Calculated properties

With HSE06 on r²SCAN geometries, we obtain for an In atom (neighbours O at 2.06, 2.08, 2.10, 2.19 and 2.27 Å; nearest metal Zn at 3.07 Å; 4.53 Å from the defect) at interstitial H (charge 0; as H on metal; nearest metals Zn at 1.7 Å, Zn at 2.1 Å, Zn at 2.8 Å, Zn at 3.0 Å and Zn at 3.1 Å) in amorphous In-Zn-O with In:Zn = 1:3 (remark: a learned potential made the glass; the structure isn't a minimum in HSE06; this form is never the stable one in HSE06) an integrated s spin density within the atom's PAW sphere of -0.001 electrons, a p-projected spin density integrated over the atomic PAW sphere of 0.000 electrons and a local d spin magnetization in the PAW sphere of 0.000 electrons.
With r2SCAN meta-GGA, we obtain for an O atom (neighbours Ga at 1.85 Å (which has 4 O), Ga at 1.86 Å (3 O), Zn at 1.89 Å (4 O); 3.05 Å from the defect) at an O vacancy holding one H (charge 0; as H on metal; the missing O was bonded to 2 Ga and 2 Zn; nearest metals Zn at 1.8 Å, Zn at 2.2 Å, Ga at 2.7 Å, Ga at 3.1 Å and Ga at 3.4 Å) in amorphous mixed oxide of indium, gallium and zinc in the atomic proportions 1:3:6 (remark: a learned potential made the glass; this form is never the stable one in HSE06) an integrated s spin density within the atom's PAW sphere of 0.009 electrons and a p-projected spin density integrated over the atomic PAW sphere of 0.059 electrons.
With HSE06 on r²SCAN geometries, we obtain for an O atom (neighbours Ga at 1.84 Å (which has 3 O), Ga at 1.85 Å (4 O), Ga at 1.95 Å (4 O); 2.67 Å from the defect) at an O vacancy (charge +1; the missing O was bonded to 2 In and 1 Ga; nearest metals In at 1.6 Å, Ga at 1.9 Å, Zn at 2.5 Å, In at 2.8 Å and Ga at 3.0 Å) in low-density amorphous structure of InGaZnO4 at 4.75 grams per cubic centimetre (remark: a learned potential made the glass; this form is never the stable one in HSE06) an integrated s spin density within the atom's PAW sphere of 0.003 electrons and a p-projected spin density integrated over the atomic PAW sphere of 0.048 electrons.
With HSE06 on r²SCAN geometries, we obtain for an H atom (neighbours Ga at 1.68 Å (which has 4 O), Ga at 1.86 Å (3 O); nearest O at 2.48 and 2.60 Å) at an O vacancy holding one H (charge 0; as H on metal; the missing O was bonded to 3 Ga; nearest metals Ga at 1.5 Å, Ga at 1.8 Å, Ga at 2.1 Å, Ga at 3.2 Å and Ga at 3.7 Å) in amorphous Ga-Zn-O with Ga:Zn = 5:1 (remark: a learned potential made the glass; this form is never the stable one in HSE06) an integrated s spin density within the atom's PAW sphere of 0.050 electrons.
Calculations on an O atom (neighbours Ga at 1.82 Å (which has 3 O), In at 2.07 Å (5 O), Zn at 2.11 Å (4 O); 4.0 Å from the defect) at an O vacancy holding one H (charge 0; as H on metal; the missing O was bonded to 2 Ga and 2 Zn; nearest metals Zn at 1.4 Å, Ga at 1.9 Å, Ga at 2.3 Å, Zn at 2.6 Å and Zn at 3.0 Å) in amorphous mixed oxide of indium, gallium and zinc in the atomic proportions 1:1:4 with HSE06 on r²SCAN geometries (remark: a learned potential made the glass; this form is never the stable one in HSE06) yield an integrated s spin density within the atom's PAW sphere of 0.005 electrons and a p-projected spin density integrated over the atomic PAW sphere of 0.114 electrons.
Calculations on an O atom (neighbours Ga at 1.80 Å (which has 3 O), In at 2.15 Å (5 O), In at 2.25 Å (6 O); 2.72 Å from the defect) at an O vacancy holding one H (charge 0; as H on metal; the missing O was bonded to 1 In, 1 Ga and 1 Zn; nearest metals In at 2.0 Å, Zn at 2.1 Å, Ga at 2.5 Å, Ga at 3.2 Å and Zn at 3.5 Å) in amorphous mixed oxide of indium, gallium and zinc in the atomic proportions 1:2:1 with LAK on r²SCAN geometries (remark: a learned potential made the glass; this form is never the stable one in HSE06) yield an integrated s spin density within the atom's PAW sphere of 0.006 electrons and a p-projected spin density integrated over the atomic PAW sphere of 0.081 electrons.
With r2SCAN meta-GGA, we obtain for an In atom (neighbours O at 2.01, 2.06, 2.19, 2.20 and 2.40 Å; nearest metal In at 3.17 Å; 3.94 Å from the defect) at an O vacancy holding two H (charge +1; as one H on metal and a hydroxyl; the missing O was bonded to 2 In and 1 Ga; nearest metals Ga at 1.9 Å, In at 2.4 Å, In at 2.5 Å, Zn at 3.2 Å and Zn at 3.7 Å) in amorphous In-Ga-Zn oxide (In:Ga:Zn = 5:1:6) (remark: a learned potential made the glass; this form is never the stable one in HSE06) an integrated s spin density within the atom's PAW sphere of 0.003 electrons, a p-projected spin density integrated over the atomic PAW sphere of 0.001 electrons and a local d spin magnetization in the PAW sphere of 0.000 electrons.
Calculations on a Ga atom (neighbours O at 1.82, 1.84 and 1.93 Å; H at 1.60 Å; nearest metal Ga at 2.71 Å; 1.6 Å from the defect) at an O vacancy holding one H (charge 0; as H on metal; the missing O was bonded to 3 Ga; nearest metals Ga at 1.6 Å, Ga at 2.1 Å, Ga at 2.1 Å, Zn at 3.4 Å and Ga at 3.5 Å) in amorphous Ga-Zn oxide (Ga:Zn = 2:1) with LAK on r²SCAN geometries (remark: a learned potential made the glass; this form is never the stable one in HSE06) yield an integrated s spin density within the atom's PAW sphere of 0.040 electrons, a p-projected spin density integrated over the atomic PAW sphere of 0.043 electrons and a local d spin magnetization in the PAW sphere of 0.003 electrons.
Calculations on a Ga atom (neighbours O at 1.84, 1.84, 1.85 and 1.87 Å; nearest metal Ga at 3.18 Å; 3.1 Å from the defect) at interstitial H (charge 0; as H on metal; nearest metals Zn at 1.7 Å, Zn at 2.0 Å, Ga at 3.0 Å, Ga at 3.1 Å and Ga at 3.1 Å) in amorphous Ga-Zn-O with Ga:Zn = 1:1 with r2SCAN meta-GGA (remark: a learned potential made the glass; this form is never the stable one in HSE06) yield an integrated s spin density within the atom's PAW sphere of -0.001 electrons, a p-projected spin density integrated over the atomic PAW sphere of 0.000 electrons and a local d spin magnetization in the PAW sphere of 0.001 electrons.
With r2SCAN meta-GGA, we obtain for an O atom (neighbours Zn at 1.82 Å (which has 3 O), Zn at 1.94 Å (4 O), Zn at 1.94 Å (4 O); 3.07 Å from the defect) at an O vacancy holding one H (charge 0; as H on metal; the missing O was bonded to 1 Ga and 3 Zn; nearest metals Ga at 1.7 Å, Zn at 2.1 Å, Zn at 2.1 Å, Zn at 2.5 Å and Ga at 3.2 Å) in amorphous Ga-Zn-O with Ga:Zn = 1:5 (remark: a learned potential made the glass; this form is never the stable one in HSE06) an integrated s spin density within the atom's PAW sphere of 0.004 electrons and a p-projected spin density integrated over the atomic PAW sphere of 0.050 electrons.
Calculations on an O atom (neighbours Zn at 1.93 Å (which has 4 O), Zn at 1.95 Å (4 O), Zn at 1.96 Å (3 O), In at 2.29 Å (6 O); 3.34 Å from the defect) at an O vacancy (charge +1; the missing O was bonded to 1 In and 2 Zn; nearest metals Zn at 1.7 Å, Zn at 1.9 Å, In at 2.4 Å, In at 3.4 Å and Zn at 3.6 Å) in amorphous In-Zn-O with In:Zn = 1:1 with LAK on r²SCAN geometries (remark: a learned potential made the glass; it may ionize in a larger cell; this form is never the stable one in HSE06) yield an integrated s spin density within the atom's PAW sphere of 0.004 electrons and a p-projected spin density integrated over the atomic PAW sphere of 0.051 electrons.
Calculations on a Ga atom (neighbours O at 1.87, 1.88, 2.08 and 2.09 Å; nearest metal Zn at 2.85 Å; 1.94 Å from the defect) with the most spin in its sphere at an O vacancy (charge +1; the missing O was bonded to 1 Ga and 3 Zn; nearest metals Ga at 1.9 Å, Zn at 2.2 Å, Zn at 2.3 Å, Zn at 2.5 Å and Zn at 3.5 Å) in amorphous Ga-Zn-O with Ga:Zn = 1:2 with LAK on r²SCAN geometries (remark: a learned potential made the glass; it may ionize in a larger cell; this form is never the stable one in HSE06) yield an integrated s spin density within the atom's PAW sphere of 0.131 electrons, a p-projected spin density integrated over the atomic PAW sphere of 0.086 electrons and a local d spin magnetization in the PAW sphere of 0.000 electrons.
With HSE06 on r²SCAN geometries, we obtain for an In atom (neighbours O at 2.08, 2.11, 2.11, 2.14, 2.26 and 2.27 Å; nearest metal Ga at 3.08 Å; 5.13 Å from the defect) at an O vacancy holding one H (charge 0; as H on metal; the missing O was bonded to 1 In, 1 Ga and 1 Zn; nearest metals Zn at 1.8 Å, Ga at 1.8 Å, In at 2.5 Å, Ga at 3.1 Å and Zn at 3.2 Å) in amorphous mixed oxide of indium, gallium and zinc in the atomic proportions 1:3:2 (remark: a learned potential made the glass; this form is never the stable one in HSE06) an integrated s spin density within the atom's PAW sphere of 0.002 electrons, a p-projected spin density integrated over the atomic PAW sphere of 0.002 electrons and a local d spin magnetization in the PAW sphere of 0.001 electrons.
Calculations on an O atom (neighbours Ga at 1.86 Å (which has 4 O), Ga at 2.01 Å (4 O), Ga at 2.05 Å (5 O), Ga at 2.29 Å (4 O); 2.35 Å from the defect) at an O vacancy holding one H (charge 0; as H on metal; the missing O was bonded to 3 Ga; nearest metals Ga at 1.7 Å, Ga at 1.9 Å, Ga at 2.1 Å, Ga at 2.8 Å and Ga at 3.1 Å) in amorphous Ga2O3 with r2SCAN meta-GGA (remark: a learned potential made the glass; this form is never the stable one in HSE06) yield an integrated s spin density within the atom's PAW sphere of 0.022 electrons and a p-projected spin density integrated over the atomic PAW sphere of 0.077 electrons.
With r2SCAN meta-GGA, we obtain for an O atom (neighbours Zn at 1.92 Å (which has 4 O), In at 2.20 Å (6 O), In at 2.28 Å (6 O), In at 2.31 Å (6 O); H at 2.24 Å; 2.24 Å from the defect) at interstitial H (charge 0; as H on metal; nearest metals Zn at 1.7 Å, Zn at 1.8 Å, In at 2.3 Å, In at 2.7 Å and Zn at 3.5 Å) in amorphous In-Zn-O with In:Zn = 1:2 (remark: a learned potential made the glass; this form is never the stable one in HSE06) an integrated s spin density within the atom's PAW sphere of 0.005 electrons and a p-projected spin density integrated over the atomic PAW sphere of 0.118 electrons.
Calculations on an In atom (neighbours O at 2.05, 2.05, 2.12, 2.19 and 2.20 Å; nearest metal Ga at 3.13 Å; 2.35 Å from the defect) at an O vacancy (charge +1; the missing O was bonded to 1 In and 2 Ga; nearest metals Ga at 1.8 Å, Ga at 1.9 Å, In at 2.3 Å, In at 3.5 Å and Ga at 3.6 Å) in amorphous In-Ga-O with In:Ga = 1:1 with HSE06 on r²SCAN geometries (remark: a learned potential made the glass; this form is never the stable one in HSE06) yield an integrated s spin density within the atom's PAW sphere of -0.001 electrons, a p-projected spin density integrated over the atomic PAW sphere of 0.000 electrons and a local d spin magnetization in the PAW sphere of 0.002 electrons.
With HSE06 on r²SCAN geometries, we obtain for a Zn atom (neighbours O at 1.93, 1.97, 2.03 and 2.08 Å; H at 1.72 Å; nearest metal In at 3.02 Å; 1.72 Å from the defect) at interstitial H (charge 0; as H on metal; nearest metals Zn at 1.7 Å, In at 1.9 Å, In at 3.4 Å, In at 3.5 Å and Zn at 3.6 Å) in amorphous mixed oxide of indium, gallium and zinc in the atomic proportions 3:1:1 (remark: a learned potential made the glass; the structure isn't a minimum in HSE06; this form is never the stable one in HSE06) an integrated s spin density within the atom's PAW sphere of -0.018 electrons, a p-projected spin density integrated over the atomic PAW sphere of -0.011 electrons and a local d spin magnetization in the PAW sphere of 0.095 electrons.
Calculations on a Ga atom (neighbours O at 1.84, 1.86, 1.87 and 1.88 Å; nearest metal Ga at 3.09 Å; 3.85 Å from the defect) at an O vacancy (charge +1; the missing O was bonded to 3 Ga; nearest metals Ga at 1.7 Å, Ga at 2.7 Å, Ga at 2.7 Å, Ga at 3.2 Å and Ga at 3.3 Å) in amorphous In-Ga-O with In:Ga = 1:5 with HSE06 on r²SCAN geometries (remark: a learned potential made the glass; this form is never the stable one in HSE06) yield an integrated s spin density within the atom's PAW sphere of 0.002 electrons, a p-projected spin density integrated over the atomic PAW sphere of 0.001 electrons and a local d spin magnetization in the PAW sphere of 0.000 electrons.
Calculations on an O atom (neighbours Zn at 1.94 Å (which has 4 O), Zn at 2.00 Å (4 O), Zn at 2.16 Å (5 O), In at 2.18 Å (6 O); H at 2.21 Å; 2.21 Å from the defect) with the most spin in its sphere at interstitial H (charge 0; as H on metal; nearest metals Zn at 1.7 Å, In at 2.7 Å, In at 2.7 Å, In at 2.8 Å and In at 3.0 Å) in amorphous mixed oxide of indium, gallium and zinc in the atomic proportions 4:1:1 with HSE06 on r²SCAN geometries (remark: a learned potential made the glass; this form is never the stable one in HSE06) yield an integrated s spin density within the atom's PAW sphere of 0.007 electrons and a p-projected spin density integrated over the atomic PAW sphere of 0.244 electrons.
Calculations on a Ga atom (neighbours O at 1.81, 1.81 and 1.89 Å; nearest metal Zn at 3.01 Å; 1.77 Å from the defect) with the most spin in its sphere at an O vacancy (charge +1; the missing O was bonded to 1 In, 1 Ga and 1 Zn; nearest metals Ga at 1.8 Å, Zn at 1.9 Å, In at 2.4 Å, Zn at 3.3 Å and Zn at 3.4 Å) in amorphous In-Ga-Zn oxide (In:Ga:Zn = 2:1:2) with LAK on r²SCAN geometries (remark: a learned potential made the glass; this form is never the stable one in HSE06) yield an integrated s spin density within the atom's PAW sphere of 0.038 electrons, a p-projected spin density integrated over the atomic PAW sphere of 0.065 electrons and a local d spin magnetization in the PAW sphere of 0.014 electrons.
With HSE06 on r²SCAN geometries, we obtain for an O atom (neighbours In at 2.17 Å (which has 5 O), In at 2.21 Å (5 O), In at 2.21 Å (5 O), In at 2.25 Å (6 O); 2.99 Å from the defect) at an O vacancy (charge +1; the missing O was bonded to 1 In, 1 Ga and 1 Zn; nearest metals Zn at 1.7 Å, Ga at 2.0 Å, In at 2.2 Å, Ga at 2.8 Å and Zn at 3.5 Å) in amorphous mixed oxide of indium, gallium and zinc in the atomic proportions 2:1:1 (remark: a learned potential made the glass; it may ionize in a larger cell; this form is never the stable one in HSE06) an integrated s spin density within the atom's PAW sphere of 0.004 electrons and a p-projected spin density integrated over the atomic PAW sphere of 0.038 electrons.
Calculations on an O atom (neighbours Ga at 1.91 Å (which has 4 O), Zn at 1.99 Å (5 O), Ga at 2.02 Å (5 O), Zn at 2.14 Å (4 O); 2.33 Å from the defect) at an O vacancy holding two H (charge +1; as two H on metals; the missing O was bonded to 3 Ga and 1 Zn; nearest metals Ga at 1.8 Å, Ga at 2.0 Å, Ga at 2.4 Å, Zn at 2.5 Å and Ga at 3.5 Å) in amorphous mixed oxide of indium, gallium and zinc in the atomic proportions 1:4:1 with LAK on r²SCAN geometries (remark: a learned potential made the glass; the structure isn't a minimum in HSE06; this form is never the stable one in HSE06) yield an integrated s spin density within the atom's PAW sphere of 0.006 electrons and a p-projected spin density integrated over the atomic PAW sphere of 0.107 electrons.
With HSE06 on r²SCAN geometries, we obtain for an In atom (neighbours O at 2.09, 2.16, 2.19, 2.25, 2.27 and 2.29 Å; nearest metal Zn at 3.01 Å; 4.41 Å from the defect) at an O vacancy (charge +1; the missing O was bonded to 1 Ga and 3 Zn; nearest metals Ga at 1.8 Å, Zn at 2.1 Å, Zn at 2.2 Å, Zn at 2.2 Å and In at 2.9 Å) in amorphous mixed oxide of indium, gallium and zinc in the atomic proportions 1:1:2 (remark: a learned potential made the glass; it may ionize in a larger cell; this form is never the stable one in HSE06) an integrated s spin density within the atom's PAW sphere of 0.003 electrons, a p-projected spin density integrated over the atomic PAW sphere of 0.001 electrons and a local d spin magnetization in the PAW sphere of 0.000 electrons.